First-principles data

LAK on r²SCAN geometries run on amorphous Ga-Zn oxide (Ga:Zn = 1:2), Zn atom (bonded to 4 O; 3.33 Å from the defect) at an O vacancy holding one H (charge +1; as H on metal; the missing O was bonded to 4 Zn; nearest metals Zn at 1.7 Å, Zn at 1.9 Å, Zn at 2.1 Å, Zn at 2.4 Å and Zn at 3.4 Å) (remark: such values missed their lab check; a learned potential made the glass; the sign means little, as η is near 1) finished: nuclear quadrupole coupling constant C_Q of ⁶⁷Zn = 15.9 MHz
DFT (r2SCAN) run on a-Ga-Zn-O (cation ratio Ga:Zn = 1:5), Zn atom (bonded to 3 O and 1 H; to 4 O without the defect; 1.74 Å from the defect) at an O vacancy holding two H (charge 0; as two H on metals; the missing O was bonded to 1 Ga and 3 Zn; nearest metals Ga at 1.6 Å, Zn at 2.1 Å, Zn at 2.2 Å, Zn at 3.0 Å and Zn at 3.5 Å) (remark: such values missed their lab check; a learned potential made the glass; includes a lasting rearrangement of the glass) finished: nuclear quadrupole coupling constant C_Q of ⁶⁷Zn = -17.5 MHz, electric-field-gradient (EFG) asymmetry η = 0.37